Computed values

Calculations on an ordered monolayer of the carboxylic acid C7H6O2 (R-COOH → RCOO* + ½ H2, R = phenyl) on bare Co(0001) (3.81 molecules per nm², 2 per cell) with BEEF-vdW on rev-vdW-DF2 geometries (remark: not checked against measurements; uncertain by about 0.2 μB) yield a Δμ_spin of the ferromagnetic slab (coated − uncoated) of 0.0 μB per molecule.